Relaxed structures from a DFT study of Al on La's site next to Si on La's site in La2O3 (P-3m1)

They can include metastable forms, forms that only their symmetry keeps from distorting, and reference structures, such as a clean host or a free molecule. Many lattices were held, and may come from another functional. Learned potentials proposed many of the starting structures, and made any amorphous part.

A supercell with the defect (1 Al, 26 La, 42 O and 1 Si atoms, charge -1), relaxed in r2SCAN:
70
Lattice="9.8381 -3.408 0 1.9676 -10.224 -6.127 -1.9676 10.224 -6.127" pbc="T T T"
La 2.276 -1.091 -11.558
La 7.996 -4.593 -10.697
La 5.853 -1.106 -10.702
La 0.043 2.212 -10.728
O 7.863 -2.285 -10.061
O 1.964 0.971 -10.134
O 5.983 1.132 -10.058
O 9.941 -5.703 -9.954
O 3.768 -2.153 -10.024
O 3.937 2.314 -8.389
O 7.924 2.33 -8.37
O 9.738 -8.116 -8.274
O 7.861 -4.629 -8.273
O 3.916 -4.508 -8.342
O 5.871 -1.15 -8.266
O 0.02 2.275 -8.281
La 9.781 -5.86 -7.65
La 5.82 -5.754 -7.68
La 7.856 -2.324 -7.674
La 2.014 1.166 -7.729
La 5.938 1.168 -7.669
La 4.013 4.554 -7.688
La 7.637 -9.189 -7.62
La 1.992 -5.761 -7.633
La 3.94 -2.296 -7.577
La 0.03 4.647 -7.608
O 1.919 -1.148 -7.372
O 7.663 -6.991 -6.319
O 1.983 3.564 -6.287
O 4.057 6.796 -6.342
O 9.95 -10.4 -6.174
O 1.829 -3.831 -6.176
O 6.022 -3.492 -6.181
O 4.139 0.378 -6.194
O 7.864 0.051 -6.125
O 5.899 3.422 -6.128
O -0.342 6.684 -6.096
O 7.574 6.68 -6.061
O 3.949 -6.514 -5.985
O 9.567 -3.243 -5.997
O 6.178 -9.985 -5.861
La 1.854 -1.08 -4.888
O 3.837 -2.174 -4.824
La -0.1 2.308 -4.755
La 5.876 -7.933 -4.673
La 3.937 -4.516 -4.655
La 7.836 -4.447 -4.663
La 3.952 2.316 -4.746
La 9.912 -8.027 -4.636
La 5.831 -1.104 -4.645
La 7.857 2.295 -4.581
La 1.892 5.772 -4.62
O 1.932 1.166 -4.222
O 9.861 -5.695 -4.117
O 0.011 4.532 -3.965
O 3.88 4.575 -3.996
O 5.91 -5.61 -3.918
O 7.838 -2.135 -3.871
O 2.057 -5.689 -3.817
O 5.773 1.086 -3.845
Al 1.919 1.173 -2.406
O 7.948 -4.551 -2.268
O 0.388 2.077 -2.188
O 3.471 2.058 -2.192
O 4.183 -4.018 -2.069
O 5.609 -1.567 -2.073
O 1.795 -0.546 -2.018
La 9.914 -5.618 -1.628
La 8.059 -2.321 -1.476
Si 4.7 -2.672 -1.136

A supercell with the defect (1 Al, 26 La, 42 O and 1 Si atoms, charge -1), relaxed in HSE06:
70
Lattice="9.8381 -3.408 0 1.9676 -10.224 -6.127 -1.9676 10.224 -6.127" pbc="T T T"
La 2.32 -1.098 -11.581
La 7.995 -4.602 -10.682
La 5.864 -1.096 -10.685
La 0.03 2.213 -10.697
O 1.97 0.981 -10.145
O 5.996 1.135 -10.055
O 7.863 -2.294 -10.044
O 3.784 -2.144 -10.034
O 9.897 -5.739 -9.936
O 3.937 2.317 -8.409
O 7.931 2.333 -8.355
O 9.732 -8.137 -8.275
O 7.862 -4.63 -8.261
O 3.911 -4.486 -8.34
O 5.87 -1.144 -8.262
O 0.024 2.267 -8.267
La 9.762 -5.887 -7.656
La 5.813 -5.747 -7.682
La 7.854 -2.332 -7.668
La 2.027 1.165 -7.748
La 5.931 1.178 -7.672
La 4.011 4.558 -7.705
La 7.607 -9.172 -7.633
La 1.994 -5.761 -7.628
La 3.941 -2.283 -7.582
La 0.034 4.648 -7.594
O 1.904 -1.154 -7.359
O 7.625 -7.019 -6.366
O 4.066 6.799 -6.355
O 1.995 3.599 -6.307
O 1.805 -3.864 -6.165
O 6.036 -3.481 -6.177
O 4.132 0.416 -6.223
O 10.022 -10.429 -6.142
O 7.865 0.051 -6.107
O 5.87 3.417 -6.132
O 7.546 6.65 -6.07
O -0.346 6.703 -6.088
O 3.961 -6.473 -6.004
O 9.543 -3.232 -5.973
O 6.199 -9.987 -5.856
O 3.83 -2.164 -4.876
La 1.834 -1.079 -4.904
La 5.885 -7.933 -4.671
La 3.942 -4.515 -4.659
La -0.119 2.303 -4.74
La 3.949 2.32 -4.749
La 9.939 -8.033 -4.605
La 7.831 -4.427 -4.649
La 5.826 -1.104 -4.63
La 7.86 2.282 -4.573
La 1.895 5.768 -4.602
O 1.925 1.162 -4.245
O 9.856 -5.7 -4.125
O 0.017 4.536 -3.966
O 3.875 4.578 -3.984
O 5.912 -5.61 -3.929
O 7.825 -2.129 -3.859
O 5.759 1.084 -3.854
O 2.076 -5.688 -3.79
Al 1.908 1.169 -2.429
O 7.949 -4.551 -2.275
O 0.379 2.074 -2.209
O 3.46 2.053 -2.212
O 4.206 -4.008 -2.088
O 5.616 -1.561 -2.069
O 1.782 -0.544 -2.026
La 9.904 -5.612 -1.628
La 8.063 -2.329 -1.465
Si 4.714 -2.675 -1.14

A supercell with the defect (1 Al, 26 La, 42 O and 1 Si atoms, charge -1), relaxed in PBEsol:
70
Lattice="9.8381 -3.408 0 1.9676 -10.224 -6.127 -1.9676 10.224 -6.127" pbc="T T T"
La 2.332 -1.07 -11.608
La 7.965 -4.6 -10.686
La 5.883 -1.083 -10.684
La 0.01 2.204 -10.704
O 1.982 1.001 -10.175
O 3.808 -2.145 -10.055
O 7.856 -2.291 -10.026
O 5.997 1.153 -10.047
O 9.843 -5.773 -9.946
O 3.906 -4.477 -8.354
O 3.945 2.326 -8.438
O 9.734 -8.159 -8.292
O 7.852 -4.624 -8.266
O 5.875 -1.131 -8.26
O 0.018 2.268 -8.283
O 7.943 2.316 -8.339
La 2.038 1.177 -7.765
La 7.616 -9.173 -7.65
La 9.742 -5.905 -7.673
La 5.811 -5.744 -7.686
La 7.855 -2.329 -7.659
La 5.92 1.189 -7.668
La 4.018 4.553 -7.704
La 2.001 -5.759 -7.628
La 3.947 -2.275 -7.603
La 0.052 4.633 -7.604
O 1.893 -1.164 -7.4
O 7.647 -7.016 -6.382
O 4.072 0.442 -6.262
O 1.996 3.519 -6.313
O 4.074 6.788 -6.347
O 1.789 -3.85 -6.167
O 6.052 -3.474 -6.173
O 5.863 3.412 -6.169
O 10.015 -10.424 -6.117
O 7.859 0.015 -6.079
O -0.324 6.688 -6.075
O 3.978 -6.435 -6.035
O 9.567 -3.245 -5.963
O 7.498 6.687 -6.047
O 6.22 -9.989 -5.857
La 1.826 -1.091 -4.975
O 3.841 -2.156 -4.923
La 5.899 -7.922 -4.684
La 3.95 -4.507 -4.666
La -0.096 2.287 -4.73
La 3.923 2.307 -4.747
La 9.948 -8.029 -4.597
La 7.847 -4.434 -4.646
La 5.856 -1.121 -4.646
La 7.86 2.256 -4.586
La 1.884 5.781 -4.609
O 1.928 1.104 -4.191
O 9.877 -5.694 -4.082
O 0.024 4.523 -3.965
O 3.856 4.566 -3.991
O 5.92 -5.602 -3.933
O 7.839 -2.15 -3.863
O 5.753 1.075 -3.879
O 2.083 -5.686 -3.8
Al 1.915 1.158 -2.369
O 7.952 -4.553 -2.272
O 0.372 2.081 -2.191
O 3.482 2.062 -2.195
O 4.187 -4.036 -2.078
O 5.623 -1.559 -2.092
O 1.798 -0.537 -1.846
La 9.895 -5.628 -1.603
La 8.054 -2.329 -1.462
Si 4.709 -2.673 -1.137

A supercell with the defect (1 Al, 26 La, 42 O and 1 Si atoms, charge -1), relaxed in RPBE:
70
Lattice="9.8381 -3.408 0 1.9676 -10.224 -6.127 -1.9676 10.224 -6.127" pbc="T T T"
La 2.276 -1.099 -11.557
La 8.008 -4.596 -10.7
La 5.853 -1.109 -10.707
La 0.051 2.208 -10.735
O 7.863 -2.285 -10.069
O 1.964 0.962 -10.133
O 5.984 1.131 -10.064
O 9.962 -5.696 -9.956
O 3.766 -2.158 -10.024
O 3.938 2.318 -8.391
O 7.922 2.333 -8.369
O 9.744 -8.112 -8.277
O 7.869 -4.631 -8.277
O 3.92 -4.511 -8.336
O 5.87 -1.15 -8.271
O 0.025 2.27 -8.282
La 9.787 -5.859 -7.653
La 5.829 -5.753 -7.68
La 7.858 -2.322 -7.679
La 2.016 1.169 -7.732
La 5.939 1.17 -7.671
La 4 4.562 -7.69
La 7.645 -9.188 -7.618
La 1.991 -5.766 -7.633
La 3.944 -2.297 -7.582
La 0.033 4.648 -7.609
O 1.923 -1.145 -7.376
O 7.665 -6.988 -6.317
O 1.987 3.58 -6.298
O 4.051 6.794 -6.327
O 9.943 -10.399 -6.187
O 1.829 -3.837 -6.175
O 6.024 -3.489 -6.187
O 4.155 0.379 -6.191
O 7.868 0.051 -6.127
O 5.903 3.421 -6.119
O -0.331 6.689 -6.103
O 7.585 6.684 -6.064
O 3.942 -6.537 -5.979
O 9.555 -3.24 -5.992
O 6.17 -9.992 -5.87
La 1.858 -1.083 -4.877
O 3.833 -2.176 -4.801
La -0.108 2.305 -4.753
La 5.872 -7.935 -4.678
La 3.93 -4.522 -4.659
La 7.833 -4.444 -4.664
La 3.964 2.319 -4.745
La 9.911 -8.027 -4.637
La 5.827 -1.099 -4.643
La 7.864 2.299 -4.584
La 1.901 5.768 -4.621
O 1.936 1.169 -4.231
O 9.861 -5.694 -4.119
O 0.016 4.528 -3.967
O 3.887 4.575 -3.994
O 5.905 -5.609 -3.923
O 7.828 -2.129 -3.863
O 2.053 -5.695 -3.82
O 5.78 1.09 -3.843
Al 1.924 1.165 -2.395
O 7.945 -4.552 -2.265
O 0.38 2.071 -2.172
O 3.484 2.063 -2.181
O 4.154 -4.016 -2.077
O 5.591 -1.544 -2.072
O 1.82 -0.574 -2.024
La 9.915 -5.618 -1.633
La 8.045 -2.318 -1.469
Si 4.671 -2.659 -1.126
